Within r2SCAN-D4//ωB97X-D3(BJ), the NbCl5·(CH3)2NNH2 adduct preceding gas-phase protolysis to Nb(CH3N(CH3)NH)Cl4 and HCl (singlet) (remark: not checked against measurements) is found to have a relative enthalpy at 298 K (vs. separated reactants) of -101.6 kJ/mol.
an intermediate of the gas-phase ligand exchange Al(C2H5)3 + BH3 → AlH(C2H5)2 + BH2CH2CH3 (singlet, with both the old and the new bonds) was studied in PW6B95-D3(BJ)//ωB97X-D3(BJ) (remark: not checked against measurements), where its relative enthalpy at 298 K (vs. separated reactants) equals -156.9 kJ/mol.
the reactant complex of the gas-phase protolysis MoO2Br2 + (CH3)2NNH2 → MoO2(CH3N(CH3)NH)Br + HBr (singlet) was studied in ωB97M-V//ωB97X-D3(BJ) (remark: not checked against measurements), where its relative enthalpy at 298 K (vs. separated reactants) equals -83.9 kJ/mol.
Within PBE0-D3(BJ)//ωB97X-D3(BJ), the pre-reaction complex of the gas-phase ligand exchange TaI5 + Al(C2H5)3 → Ta(C2H5)I4 + Al(C2H5)2I (singlet) (remark: not checked against measurements) is found to have a relative enthalpy at 298 K (vs. separated reactants) of -47.8 kJ/mol.
Within PBE0-D3(BJ)//ωB97X-D3(BJ), the gas-phase adduct of MoF6 with N2H4 preceding protonolysis to Mo(NH2NH)F5 and HF (singlet) (remark: not checked against measurements) is found to have a relative enthalpy at 298 K (vs. separated reactants) of -79.0 kJ/mol.
the post-reactive complex for MoCl5 + Si(OSiH3)3 → MoCl4 + SiCl(OSiH3)3 (gas phase) (triplet; second reactant: a molecular model of an E′ centre, which is a threefold Si with an unpaired electron; surface modeled: silica) was studied in PW6B95-D3(BJ)//ωB97X-D3(BJ) (remark: not checked against measurements), where its relative enthalpy at 298 K (vs. separated reactants) equals -353.7 kJ/mol.
an intermediate formed when Al(CH3)2Cl undergoes gas-phase ligand exchange with BH3 to yield AlH(CH3)2 and BH2Cl (singlet, with both the old and the new bonds) was studied in ωB97M-V//ωB97X-D3(BJ) (remark: not checked against measurements), where its relative enthalpy at 298 K (vs. separated reactants) equals -80.1 kJ/mol.
an intermediate formed when RhCl(PF3)2 undergoes gas-phase ligand exchange with AlH(CH3)2 to yield RhH(PF3)2 and Al(CH3)2Cl (singlet, with both the old and the new bonds) was studied in PW6B95-D3(BJ)//ωB97X-D3(BJ) (remark: not checked against measurements), where its relative enthalpy at 298 K (vs. separated reactants) equals -244.2 kJ/mol.
Within PW6B95-D3(BJ)//ωB97X-D3(BJ), the product complex of the gas-phase reaction Si(CH3)2(N(CH3)2)2 + Si(OH)2(OSiH3)2 → Si(CH3)2(N(CH3)2)(OSi(OH)(OSiH3)2) + HN(CH3)2 (singlet; second reactant: a molecular model of a geminal silanol; surface modeled: silica) (remark: not checked against measurements) is found to have a relative enthalpy at 298 K (vs. separated reactants) of -129.1 kJ/mol.
the reactant complex of the gas-phase abstraction ZnCl2 + CH3 → ZnCl + CH3Cl (doublet) was studied in r2SCAN-D4//ωB97X-D3(BJ) (remark: not checked against measurements), where its relative enthalpy at 298 K (vs. separated reactants) equals -33.9 kJ/mol.
Within ωB97M-V//ωB97X-D3(BJ), an intermediate formed when ScCl3 undergoes gas-phase ligand exchange with AlH(CH3)2 to yield ScHCl2 and Al(CH3)2Cl (singlet, with both the old and the new bonds) (remark: not checked against measurements) is found to have a relative enthalpy at 298 K (vs. separated reactants) of -154.0 kJ/mol.
Within PW6B95-D3(BJ)//ωB97X-D3(BJ), an intermediate formed when TiCl4 undergoes gas-phase ligand exchange with Al(C2H5)3 to yield Ti(C2H5)Cl3 and Al(C2H5)2Cl (singlet, with both the old and the new bonds) (remark: not checked against measurements) is found to have a relative enthalpy at 298 K (vs. separated reactants) of -67.0 kJ/mol.